According to HSE06 hybrid DFT, Li3Mn2O5 (No. 2) has a calculated smallest direct band-gap energy Eg,dir of 2.85 eV. According to HSE06 hybrid DFT, IrSbSe (No. 29) has a calculated smallest direct band-gap energy Eg,dir of 1.98 eV, a calculated band gap including spin-orbit coupling of 1.55 eV and a calculated SOC-corrected minimum direct gap of 1.94 eV. At the HSE06 hybrid DFT level, CaGe2VO7 (No. 5) shows a calculated smallest direct band-gap energy Eg,dir of 3.26 eV. According to GW (G0W0@r2SCAN), La2GaAlO6 (No. 12) has a calculated smallest direct band-gap energy Eg,dir of 6.10 eV, a quasiparticle weight at the valence band maximum of 0.78, a quasiparticle renormalization factor Z at the CBM of 0.84, a calculated band gap including spin-orbit coupling of 5.96 eV and a calculated SOC-corrected minimum direct gap of 6.08 eV. According to r2SCAN meta-GGA, LiCuRuF6 (No. 7) has a calculated smallest direct band-gap energy Eg,dir of 0.28 eV. At the HSE06 hybrid DFT level, KCrP2O7 (No. 14) shows a calculated smallest direct band-gap energy Eg,dir of 5.30 eV. At the HSE06 hybrid DFT level, Pb2CeF8 (No. 12) shows a calculated smallest direct band-gap energy Eg,dir of 2.64 eV, a calculated band gap including spin-orbit coupling of 2.53 eV and a calculated SOC-corrected minimum direct gap of 2.55 eV. According to HSE06 hybrid DFT, Er2Co(SO4)2(TeO3)2 (No. 2) (remark: 4f levels left out) has a calculated smallest direct band-gap energy Eg,dir of 4.80 eV and a calculated band gap including spin-orbit coupling of 4.75 eV.